ordered Sn0.5Si0.5O2 (Cmmm, #65) was studied in DFT-PBEsol (remark: without LO-TO splitting), where its highest zone-center phonon frequency equals 827 cm-1.